We ran r²SCAN on Ti2AuZn6 (space group Cmmm) and found that its cell volume per atom is 15 Å3/atom. When C22H18Cu4I4N4S2 (space group P-1) is calculated with r2SCAN+rVV10, the number of electrons in occupied 2p states per N atom is 3.3, the normalized first moment of the occupied N 2p projected density of states about the VBM is -5.35 eV, the number of electrons in occupied 1s states per H atom is 0.7, the normalized first moment of the occupied H 1s projected density of states about the VBM is -6.94 eV, the number of electrons in occupied 3d states per Cu atom is 9.8 and the normalized first moment of the occupied Cu 3d projected density of states about the VBM is -1.57 eV. When BiN2F5 (space group Immm) is calculated with r2SCAN+rVV10, the E_f is -1.5 eV atom⁻¹. When ordered K2Cd0.5Zn0.5Ge (space group C2/m) is calculated with r²SCAN, the first-neighbor distance r(Zn–Ge) is 2.42 angstrom, the first-neighbor distance r(Cd–Ge) is 2.59 angstrom and the shortest K–K distance is 3.56 angstrom.